AcBrHI (R3m, No. 160) by HSE06 → theoretical minimum direct band gap 4.76 eV, theoretical Eg (with SOC) 4.42 eV, theoretical lowest direct bandgap including spin-orbit interaction 4.51 eV
Cd2Mg2Se3Te (C2, No. 5) by GW (G0W0@r²SCAN) → theoretical minimum direct band gap 2.93 eV, VBM quasiparticle weight Z 0.78, quasi-particle pole strength at the conduction band bottom 0.81, theoretical Eg (with SOC) 2.79 eV, theoretical lowest direct bandgap including spin-orbit interaction 2.79 eV
BaCaZnO3 (Cmcm) by HSE06 → theoretical minimum direct band gap 4.36 eV, theoretical Eg (with SOC) 4.36 eV
As2HoO2TbZn2 (P4mm, No. 99) by r2SCAN (remark: 4f levels left out) → theoretical minimum direct band gap 1.56 eV
Ca2Na3O6Tc (C2/m, No. 12) by HSE06 → theoretical minimum direct band gap 1.75 eV
Cu2HfSeTe2 (C2/m, No. 12) by HSE06 → theoretical minimum direct band gap 0.74 eV, theoretical Eg (with SOC) 0.45 eV, theoretical lowest direct bandgap including spin-orbit interaction 0.66 eV
Br5MnPbTl (C2/c, No. 15) by HSE06 → theoretical minimum direct band gap 4.17 eV, theoretical Eg (with SOC) 3.48 eV
CdO10P2V2 (P21/c, No. 14) by HSE06 → theoretical minimum direct band gap 3.55 eV
NdP5O14 (Pmna) by HSE06 (remark: 4f levels left out) → theoretical minimum direct band gap 7.51 eV
C16H14N2O4Pb (C2/c, No. 15) by HSE06 → theoretical minimum direct band gap 3.30 eV, theoretical Eg (with SOC) 3.21 eV, theoretical lowest direct bandgap including spin-orbit interaction 3.26 eV
KPb2LaSe4 (P2/m) by HSE06 → theoretical minimum direct band gap 1.85 eV, theoretical Eg (with SOC) 1.34 eV, theoretical lowest direct bandgap including spin-orbit interaction 1.34 eV
CuRhSnSe4 (Imma) by HSE06 → theoretical minimum direct band gap 0.90 eV, theoretical Eg (with SOC) 0.75 eV, theoretical lowest direct bandgap including spin-orbit interaction 0.78 eV
Ba2NdInS5 (Cmc21) by r²SCAN+rVV10 (remark: 4f levels left out) → theoretical minimum direct band gap 2.00 eV
Ag2RbS4Sb (I-42m, No. 121) by HSE06 → theoretical minimum direct band gap 2.19 eV, theoretical Eg (with SOC) 1.36 eV, theoretical lowest direct bandgap including spin-orbit interaction 2.19 eV
C10H7NO2 (P-1, No. 2) by HSE06 → theoretical minimum direct band gap 2.57 eV, theoretical Eg (with SOC) 2.37 eV
PbCdF6 (P-31c) by r2SCAN → theoretical minimum direct band gap 3.07 eV, theoretical Eg (with SOC) 3.07 eV